Q: What does LDA give for indium-doped wurtzite AlN (50% of cation sites) (fully relaxed, one Al24In24N48 SQS, uniform switching through the layered hexagonal (P6_3/mmc) structure) (remark: the same calculation in r2SCAN+rVV10 missed its lab check; real films switch at far lower fields)?
A: The intrinsic coercive field from max. dE/dP along the path, forward switching is 33.1 MV/cm and the ideal coercive field from the steepest point of the switching energy profile, backward is 33.2 MV/cm.

Q: What does r²SCAN+rVV10 give for the polar Pca2₁ phase of ZrO2 doped with N on 3.12% of anion sites and compensated by vacancies on 1.56% of O sites (zero stress, Zr32O61N2 supercell, homogeneous switching with the polar and spacer layers exchanging roles) (remark: this method missed its lab check; real films switch at far lower fields)?
A: The intrinsic coercive field from max. dE/dP along the path, forward switching is 8.8 MV/cm and the ideal coercive field from the steepest point of the switching energy profile, backward is 5.4 MV/cm.

Q: What does r²SCAN+rVV10 give for polar orthorhombic (Pca21) HfO2 with Y on 12.5% of the cation sites and compensating vacancies on 3.12% of the O sites (all stresses relaxed to zero, one SQS model Hf28Y4O62, homogeneous (not domain-wall) switching with polar and spacer layers swapped) (remark: this method missed its lab check; real films switch at far lower fields)?
A: The intrinsic coercive field from max. dE/dP along the path, forward switching is 9.5 MV/cm and the ideal coercive field from the steepest point of the switching energy profile, backward is 3.5 MV/cm.

Task: estimate the r²SCAN+rVV10 result for polar orthorhombic (Pca21) HfO2 with Ba on 3.12% of the cation sites and compensating vacancies on 1.56% of the O sites (Hf31BaO63 SQS (one configuration), (111) film strained biaxially by +2%, collective polarization reversal with role reversal of polar and spacer layers) (remark: this method missed its lab check; real films switch at far lower fields).
Answer: intrinsic coercive field from max. dE/dP along the path, forward switching 12.7 MV/cm and ideal coercive field from the steepest point of the switching energy profile, backward 12.0 MV/cm

Q: What does LDA give for polar orthorhombic (Pca21) HfO2 with Lu on 12.5% of the cation sites and compensating vacancies on 3.12% of the O sites (stress-free, one quasi-random Hf28Lu4O62 cell, uniform polarization reversal through the tetragonal structure) (remark: the same calculation in r2SCAN+rVV10 missed its lab check; the tetragonal structure is distorted; real films switch at far lower fields)?
A: The intrinsic coercive field from max. dE/dP along the path, forward switching is 11.5 MV/cm and the ideal coercive field from the steepest point of the switching energy profile, backward is 8.5 MV/cm.

Task: estimate the r²SCAN result for gadolinium-doped wurtzite Al0.83Sc0.17N (2.08% of cation sites) (fully relaxed, one Al39Sc8GdN48 SQS, uniform switching through the layered hexagonal (P6_3/mmc) structure) (remark: the same calculation in r2SCAN+rVV10 missed its lab check; real films switch at far lower fields).
Answer: intrinsic coercive field from max. dE/dP along the path, forward switching 22.3 MV/cm and ideal coercive field from the steepest point of the switching energy profile, backward 22.6 MV/cm

Task: estimate the LDA result for lanthanum-doped wurtzite GaN (8.33% of cation sites) ((0001) film, +2% biaxial strain, Ga44La4N48 SQS cell, homogeneous polarization switching via the h-BN-like structure) (remark: the same calculation in r2SCAN+rVV10 missed its lab check; real films switch at far lower fields).
Answer: intrinsic coercive field from max. dE/dP along the path, forward switching 35.8 MV/cm and ideal coercive field from the steepest point of the switching energy profile, backward 35.5 MV/cm

Task: estimate the PBEsol result for wurtzite GaN co-doped with Mg (25% of cation sites) and Ta (12.5% of cation sites) (fully relaxed, one Ga30Mg12Ta6N48 SQS, uniform switching through the layered hexagonal (P6_3/mmc) structure) (remark: the same calculation in r2SCAN+rVV10 missed its lab check; real films switch at far lower fields).
Answer: intrinsic coercive field from max. dE/dP along the path, forward switching 20.8 MV/cm and ideal coercive field from the steepest point of the switching energy profile, backward 20.1 MV/cm

Q: What does r²SCAN+rVV10 give for HfO2:Te (Pca2₁, Te on 12.5% of cation sites) (cell relaxed to zero stress, single Hf28Te4O64 SQS, all units switched together through Pbcm, oxygen penetrating the cation planes) (remark: this method missed its lab check; real films switch at far lower fields)?
A: The intrinsic coercive field from max. dE/dP along the path, forward switching is 19.5 MV/cm and the ideal coercive field from the steepest point of the switching energy profile, backward is 20.4 MV/cm.

Task: estimate the LDA result for wurtzite AlN:Ge with 6.25% cation-site substitution and 2.08% of cation sites vacant for charge compensation (fully relaxed, one Al44Ge3N48 SQS, uniform switching through the layered hexagonal (P6_3/mmc) structure) (remark: the same calculation in r2SCAN+rVV10 missed its lab check; real films switch at far lower fields).
Answer: intrinsic coercive field from max. dE/dP along the path, forward switching 27.4 MV/cm and ideal coercive field from the steepest point of the switching energy profile, backward 27.1 MV/cm

Task: estimate the r²SCAN+rVV10 result for polar orthorhombic (Pca21) HfO2 with Mn on 3.12% of the cation sites and compensating vacancies on 1.56% of the O sites (zero stress, one Hf31MnO63 SQS supercell, coherent switching path through the t-phase) (remark: this method missed its lab check; real films switch at far lower fields).
Answer: intrinsic coercive field from max. dE/dP along the path, forward switching 16.8 MV/cm and ideal coercive field from the steepest point of the switching energy profile, backward 14.4 MV/cm

Task: estimate the LDA result for polar orthorhombic (Pca21) Hf0.5Zr0.5O2 with Mg on 3.12% of the cation sites and compensating vacancies on 1.56% of the O sites (stress-free, one quasi-random Zr16Hf15MgO63 cell, uniform polarization reversal with oxygen crossing the cation planes, through Pbcm) (remark: the same calculation in r2SCAN+rVV10 missed its lab check; real films switch at far lower fields).
Answer: intrinsic coercive field from max. dE/dP along the path, forward switching 16.1 MV/cm and ideal coercive field from the steepest point of the switching energy profile, backward 16.2 MV/cm

Q: What does LDA give for polar orthorhombic (Pca21) HfO2 with Er on 12.5% of the cation sites and compensating vacancies on 3.12% of the O sites (cell relaxed to zero stress, single Hf28Er4O62 SQS, all units switched together through Pbcm, oxygen penetrating the cation planes) (remark: the same calculation in r2SCAN+rVV10 missed its lab check; real films switch at far lower fields)?
A: The intrinsic coercive field from max. dE/dP along the path, forward switching is 24.3 MV/cm and the ideal coercive field from the steepest point of the switching energy profile, backward is 29.8 MV/cm.

Q: What does r²SCAN give for wurtzite AlN with La on 25% of the cation sites (stress-free, one quasi-random Al36La12N48 cell, uniform polarization reversal through the layered hexagonal structure) (remark: the same calculation in r2SCAN+rVV10 missed its lab check; real films switch at far lower fields)?
A: The intrinsic coercive field from max. dE/dP along the path, forward switching is 36.8 MV/cm and the ideal coercive field from the steepest point of the switching energy profile, backward is 29.9 MV/cm.

Task: estimate the PBEsol result for boron-doped wurtzite Ga0.75Sc0.25N (4.17% of cation sites) (fully relaxed, one Ga34Sc12B2N48 SQS, uniform switching through the layered hexagonal (P6_3/mmc) structure) (remark: the same calculation in r2SCAN+rVV10 missed its lab check; real films switch at far lower fields).
Answer: intrinsic coercive field from max. dE/dP along the path, forward switching 21.7 MV/cm and ideal coercive field from the steepest point of the switching energy profile, backward 21.8 MV/cm

Task: estimate the PBEsol result for Hf0.5Zr0.5O2:Ge (Pca2₁, Ge on 6.25% of cation sites) ((001) film, 0% biaxial strain, Hf15Zr15Ge2O64 SQS cell, homogeneous polarization switching via Pbcm with O crossing the cation planes) (remark: the same calculation in r2SCAN+rVV10 missed its lab check; real films switch at far lower fields).
Answer: intrinsic coercive field from max. dE/dP along the path, forward switching 18.0 MV/cm and ideal coercive field from the steepest point of the switching energy profile, backward 18.2 MV/cm